Computed values

- Ni2LaCaGe4 (Amm2, No. 38): r2SCAN optical dielectric constant (real part, 633 nm) 1.6, imaginary permittivity ε″ at 633 nm 13
- Ga2NiCo (Cmcm, No. 63): r2SCAN D(EF) 0.24 per eV per atom
- skutterudite Ir2Sn3Te3: r2SCAN+rVV10 single-crystal elastic constant C11 172 GPa, single-crystal elastic constant C12 54.5 GPa, single-crystal elastic constant C13 65.1 GPa, single-crystal elastic constant C33 165 GPa, single-crystal elastic constant C44 67.4 GPa, single-crystal elastic constant C14 13.0 GPa
- AlCu2Ca2 (Immm, No. 71): r2SCAN single-crystal elastic constant C11 94.3 GPa, single-crystal elastic constant C12 52.8 GPa, single-crystal elastic constant C13 31.8 GPa, single-crystal elastic constant C22 84.6 GPa, single-crystal elastic constant C23 24.7 GPa, single-crystal elastic constant C33 85.9 GPa
- GaZnAg2Ca4 (R-3m, No. 166): r2SCAN Ga 4p orbital occupancy per atom 3.4, centroid of the occupied Ga 4p PDOS (EF = 0) -1.12 eV
- Fe3Mo2B2 (Cmmm, No. 65): r2SCAN volume per atom 11.1 Å^3/atom
- RhAlO3 (P6_3/mmc, No. 194): r2SCAN average Bader charge of Al 2.58 e, average Bader charge of Rh 1.38 e, average Bader charge of O -1.32 e
- BaNiP2O8 (C2/m, No. 12): HSE06 computed direct band gap 2.40 eV, computed E_gap with SO coupling 2.15 eV
- NpCsSe2 (P6_3/mmc, No. 194): r2SCAN+rVV10 shifted to the HSE06 gap ordinary refractive index at 589 nm 2.95, refractive index at 589 nm for light polarized along c 2.38
- LiB6O9F (Pna21): r2SCAN volume per atom 10.4 Å^3/atom
- Mo5V4 (C2/m, No. 12): r2SCAN unscreened Drude plasma energy 5.91 eV, smallest principal Drude plasma energy ħω_p 5.68 eV, energy of the lowest-lying plasmon 11.17 eV, plasmonic figure of merit −ε′/ε″ at 633 nm 0.05, solar absorptance of an opaque sample 33 %, luminous transmittance T_lum for a 10 nm thin film 14 %
- Ni5Ti3 (P4/mmm, No. 123): r2SCAN optical dielectric constant (real part, 633 nm) 19, imaginary permittivity ε″ at 633 nm 21
- C34H22N2S6 (P-1, No. 2): r2SCAN+rVV10 computed band gap 0.54 eV
- Al6Ga12Mg (R-3m, No. 166): r2SCAN spectral width of the hyperbolic regime 0.00 eV, interband ε2 averaged over 800–2500 nm 113
- PdLa2Ge3 (Imm2, No. 44): r2SCAN reflectivity for light of wavelength 450 nm 44 %, reflectivity for light of wavelength 550 nm 48 %, reflectivity for light of wavelength 633 nm 46 %, reflectivity for light of wavelength 650 nm 46 %
- Zn4Pd2Ca (P4_2/mnm, No. 136): r2SCAN volume per atom 16.8 Å^3/atom